According to AM05, W replacing Mo in D019 Co3Mo (16.7% W) has an average DOS within approximately ±0.4 eV of the Fermi level of 0.918 states/eV per atom, a near-EF spin polarization of -2.93 %, a total magnetization of the cell of 4.05 μ_B and a largest single-site spin moment (m_max) of 0.278 μ_B.
At the r2SCAN level, Pd3ZnPu2 in R-3m shows an average DOS within approximately ±0.4 eV of the Fermi level of 1.202 states/eV per atom, a near-EF spin polarization of 72.44 % and a largest single-site spin moment (m_max) of 5.499 μ_B.
At the MS-PBEl level, a (110)-oriented Au2La surface in Imma (9.8 Å film) shows an average DOS within approximately ±0.2 eV of the Fermi level of 0.681 states/eV per atom.
According to MACE-MPA-0 (machine-learned potential), Na replacing Li in TlLiCs2Cl6 in Fm-3m (1 in 4) has a substitutional energy of -0.10 eV.
At the HSE03+SOC level, the (110) surface of TaPtZn2 in P4mm (6.0 Å film) shows an average DOS within approximately ±0.2 eV of the Fermi level of 0.417 states/eV per atom.
At the AM05 level, Hf replacing Nb in NiCo4Nb in F-43m (1 in 4) shows an average DOS within approximately ±0.4 eV of the Fermi level of 1.463 states/eV per atom, a near-EF spin polarization of -59.01 % and a largest single-site spin moment (m_max) of 1.212 μ_B.
According to HSE12, the (10-11) surface of hexagonal ZrO in P-62m (10.4 Å film) has a vacuum work function of 3.09 eV.
At the HSE06 level, Al5InAs6 in C2 shows a computed largest spacing between adjacent energy levels near the Fermi level of 2.107 eV and a computed HOMO-LUMO gap of 2.107 eV.
According to MS-B86bl, a (100)-oriented SrS3 surface in Aea2 (13.5 Å film) has a surface energy per unit area of 0.20 J m⁻².
At the rVV10 level, a two-dimensional crystal of CuAsSe2 in Pnma (1 layer) shows an E_vac − E_VBM of 4.63 eV.
According to SevenNet-0 (machine-learned potential), Mg substituting for Co in MnCoGe in P63/mmc (1 in 12) has a substitutional energy of 0.86 eV.
According to HSE06, a (100) surface slab of PbAu2Y2 (about 8 Å thick, with Cd for the outermost Au) (remark: doubtful: this k-mesh is coarse for a metal) has a vacuum work function of 3.63 eV.
At the HSE06 level, PdMoTi in P4/nmm shows a volume per atom of 15.4 Å^3/atom.
According to PBEsol, a neutral Ta-on-Hf antisite (site 2 of 2) in Hf3Ta2NbC6 in P-3m1 (36-atom cell) has an average DOS within approximately ±0.4 eV of the Fermi level of 0.278 states/eV per atom.
At the PBEsol+DMFT level, the (110) surface of TiVWMn in F-43m (4.2 Å film) shows a largest long-lived d-shell local moment in the paramagnetic state of 0.704 μ_B, a maximum instantaneous local moment of a d shell of 2.047 μ_B and a quasiparticle mass enhancement of 1.454.
At the r2SCAN level, a (11-20)-oriented Ta4CN3 surface in P-6m2 (7.4 Å film) shows an average DOS within approximately ±0.2 eV of the Fermi level of 0.468 states/eV per atom.
According to r2SCAN, a (010)-oriented PdPtTe2Se2 surface in Pc (6.5 Å film) has an electron affinity (EA) of 4.79 eV.
According to r2SCAN, a (110)-oriented Ga2Zn4Y surface in Cmmm (11.6 Å film) has an average DOS within approximately ±0.2 eV of the Fermi level of 0.333 states/eV per atom.
According to HISS, a (110)-oriented Ru5Zr4Y surface in P4/mmm (9.2 Å film) has an average DOS within approximately ±0.2 eV of the Fermi level of 0.598 states/eV per atom.
According to HISS, the (11-20) surface of Cd5S3Te2 in R3m (4.3 Å film) has an E_vac − E_VBM of 6.50 eV.
At the SOGGA level, W replacing vanadium in L10 RhV (1 in 16) (remark: doubtful: it includes the strain energy of another functional's geometry) shows a substitutional energy of 0.43 eV.
According to r2SCAN, a (100)-oriented Ni2LaSbN surface in Cmcm (3.8 Å film) has a vacuum work function of 3.05 eV.
At the PBEsol level, a neutral Pd monovacancy (10-fold site) in ZnPd7As2Te2 in I4/mmm (24-atom cell) shows an average DOS within approximately ±0.4 eV of the Fermi level of 0.426 states/eV per atom.
At the OFR2 level, AuRh3La2 in R-3m shows an average DOS within approximately ±0.4 eV of the Fermi level of 0.669 states/eV per atom.